Simulation summary

When Sr3AsP2 in P-62m is calculated with r2SCAN+rVV10, the shear modulus is 28 GPa and the Young's modulus is 70 GPa.